First-principles data

PBEsol predicts that the band of the antisymmetric C-H stretch of CH3 bonded to O (the lower in wavenumber of 2 such; 2 modes per cell) at the reacting site after the step Si-H* + Si(nPr)(OMe)3 → Si-Si(nPr)(OMe)2* + MeOH on H–Si(100)(2×1) with one Si–H bond per dimer atom (1.2 nm² supercell) (remark: the product may have lower forms) has a harmonic wavenumber (intensity-weighted mean) of 2963 cm-1.

r²SCAN-D4//ωB97X-D3(BJ) predicts that the gas-phase ion-pair formation e⁻ + Al(MeCp) → Al⁺ + MeCp⁻ + e⁻ (remark: not checked against measurements) has a thermochemical threshold energy at 0 K of 8.45 eV.

transition-state theory on rev-vdW-DF2//r²SCAN+rVV10 gives the reaction Hf(NMe2)4 → Hf(NMe2)3* + NMe2* (Hf(NMe2)4 = tetrakis(dimethylamido)hafnium) on hydroxylated m-ZrO2(-111) with 4.5 bridging OH/nm² (10 Pa gas pressure, 1.33 nm² cell) (remark: this method missed its lab check on sticking probabilities; includes a rearrangement of the surface; with estimated vibrations) a log10 of the rate constant of the reaction from the adsorbed state in s⁻¹ (250 °C) of 2.0.

r²SCAN on rescaled PBEsol geometries predicts that a free-standing 0.45 nm diameter [100] nanowire of cobalt monoaluminide (Pm-3m, #221) (4 atoms per unit cell, composition Al2Co2) (remark: not checked against measurements) has an excess energy over the bulk crystal (0 K) of 1.723 eV/atom and an excess energy per nominal surface area (0 K) of 2.77 J/m².

PBEsol ΔSCF on r²SCAN geometries gives a substitutional Sb impurity at the Ga site (Sb(Ga)) in monoclinic gallia (charge 0, on the Ga site with 6 O at 1.94 to 2.07 Å, atom: O with 3 Ga at 1.85 to 1.96 Å, 3.3 Å from the defect) (remark: such values missed their lab check) a core-level O 1s binding-energy shift (relative to the same site in the perfect crystal) of 0.17 eV and a core-level O 1s binding-energy shift (relative to the mean over O's sites in the perfect crystal) of 0.28 eV.

B3LYP-D4/C-PCM predicts that the first transition state (TS1) of aqueous Si–N bond cleavage by H2O, assisted by H3PO4, in the Si(NH2)3-NH2 cluster model of silicon nitride (3 further explicit waters, etchant at 1 mol/L, associative path; at this point: Si-O forms) has a Si-N distance (bond to the leaving group) of 1.820 Å, a magnitude of the imaginary frequency of 73 cm-1, a Si-O distance (forming bond) of 2.836 Å and an angle between the forming bond and the bond to the leaving group of 165 degrees.

r²SCAN+rVV10 gives the reaction Ru(C6H6)(chd) → C12H13Ru* + H* (by C-H scission; Ru(C6H6)(chd) = (benzene)(1,3-cyclohexadiene)ruthenium) on amorphous MoO3 surface bearing 4.1 OH groups per square nanometer, a model of the native oxide on Mo metal (1.46 nm² surface unit cell) (remark: this method missed its lab check on barriers; a lower path may exist; its electronic state is in doubt; one patch of a glass that a learned potential made) an activation barrier (from the adsorbed state) of 1.62 eV and a transition-state energy (relative to the separated reactants) of -0.23 eV.

ωB97M-V without VV10//ωB97X-D3(BJ) predicts that gaseous MoMeF2 (name: difluoro(methyl)molybdenum) has a dipole moment of 1.66 D.

ωB97M-V//ωB97X-D3(BJ) predicts that the gas-phase dissociation Nb(O)Me3⁺ → NbMe3⁺ + O (remark: not checked against measurements) has a dissociation energy at 0 K of 5.03 eV.

transition-state theory on HSE06-D3(BJ)//r²SCAN+rVV10 predicts that the etch step PF3(g) → F (on 1 In and 1 Zn) + PF2 (on 1 O) (PF3 breaking its P-F bond) on bare amorphous InGaZnO4 (1.16 nm² cell) (remark: not checked against measurements; one patch of a glass that a learned potential made) has a log10 of the rate of crossing the barrier in s⁻¹ (from the gas at 1 Torr, per free site, 25 °C) of 2.6, a log10 of the rate of crossing the barrier in s⁻¹ (from the gas at 1 Torr, per free site, 250 °C) of 1.7, a log10 of the rate of crossing the barrier in s⁻¹ (from the gas at 1 Torr, per free site, 600 °C) of 1.4, a log10 of the rate constant of crossing the barrier in s⁻¹ (from the adsorbed state, 25 °C) of 3.7, a log10 of the rate constant of crossing the barrier in s⁻¹ (from the adsorbed state, 250 °C) of 6.9 and a log10 of the rate constant of crossing the barrier in s⁻¹ (from the adsorbed state, 600 °C) of 8.6.

r²SCAN+rVV10 predicts that K single atom on defective free-standing 1H-WS2 monolayer with a seven-atom vacancy (1 W + its 6 S neighbours) (as adsorbed, periodic sheet model with 74 atoms) has a highest filled level relative to the vacuum (on the atom's side) of -5.20 eV and a lowest empty level relative to the vacuum (on the atom's side) of -4.94 eV.

optB88-vdW//r²SCAN+rVV10 gives the reaction TaCl5 → TaCl4* + Cl* at a full inhibitor layer of aniline (bound by aniline → C6H6N* + ½ H2; 2.0 per nm²), less one molecule per cell, on bare (110) face of tungsten (1.48 nm² surface unit cell) (remark: not checked against measurements; the inhibitors move aside, over an unknown barrier) a transition-state energy (relative to the separated reactants) of -4.29 eV, an activation barrier (from the adsorbed state) of 0.04 eV and a reaction energy (from the separated reactants to the adsorbed products) of -4.30 eV.